Calculated properties

When an In atom (bonded to 5 O; to 6 O without the defect; 2.37 Å from the defect) at an O vacancy holding one H (charge +1; as H on metal; the missing O was bonded to 1 In and 3 Zn; nearest metals Zn at 1.9 Å, Zn at 1.9 Å, In at 2.4 Å, Zn at 2.8 Å and In at 3.0 Å) in amorphous indium-zinc oxide (1:2 In:Zn) is calculated with r²SCAN (remark: not checked against measurements; a learned potential made the glass; includes a lasting rearrangement of the glass; without the cell's charged background, about 0.2 eV higher per unit of positive charge; with the core hole its sign may differ), the initial-state ΔBE(In 1s) vs. the In mean in the defect-free film is 0.13 eV and the initial-state indium 1s core-electron binding energy minus that of the same atom without the defect is 0.11 eV. When an In atom (bonded to 6 O; 3.07 Å from the defect) at interstitial H (charge -1; as H on metal; nearest metals In at 1.9 Å, In at 2.0 Å, Zn at 2.9 Å, In at 3.1 Å and In at 3.1 Å) in amorphous indium-zinc oxide (2:1 In:Zn) is calculated with r²SCAN (remark: not checked against measurements; a learned potential made the glass; usually not the lowest form at this charge; without the cell's charged background, about 0.2 eV higher per unit of positive charge; with the core hole its sign may differ), the initial-state ΔBE(In 1s) vs. the In mean in the defect-free film is -0.15 eV and the initial-state indium 1s core-electron binding energy minus that of the same atom without the defect is 0.03 eV. We ran r²SCAN on an In atom (bonded to 6 O; 3.24 Å from the defect) at interstitial H (charge -1; as a hydroxyl; nearest metals Zn at 2.3 Å, In at 2.5 Å, Ga at 2.8 Å, In at 3.0 Å and Zn at 3.2 Å) in a-InGaZnO (In:Ga:Zn = 5:1:6) (remark: not checked against measurements; a learned potential made the glass; it may ionize in a larger cell; metals trap two of the electrons, and in HSE06 such forms are almost never as stable as charge +1; includes a lasting rearrangement of the glass; without the cell's charged background, about 0.2 eV higher per unit of positive charge; with the core hole its sign may differ) and found that its initial-state ΔBE(In 1s) vs. the In mean in the defect-free film is -0.47 eV and its initial-state indium 1s core-electron binding energy minus that of the same atom without the defect is -0.13 eV. We ran r²SCAN on an In atom (bonded to 5 O; to 6 O without the defect; 2.33 Å from the defect) at an O vacancy holding one H (charge -1; as H on metal; the missing O was bonded to 1 In, 1 Ga and 1 Zn; nearest metals Zn at 1.7 Å, Ga at 1.7 Å, In at 2.3 Å, In at 2.8 Å and Zn at 3.2 Å) in a-InGaZnO (In:Ga:Zn = 2:1:3) (remark: not checked against measurements; a learned potential made the glass; it may ionize in a larger cell; metals trap two of the electrons, and in HSE06 such forms are almost never as stable as charge +1; without the cell's charged background, about 0.2 eV higher per unit of positive charge; with the core hole its sign may differ) and found that its initial-state ΔBE(In 1s) vs. the In mean in the defect-free film is 0.48 eV and its initial-state indium 1s core-electron binding energy minus that of the same atom without the defect is 0.41 eV.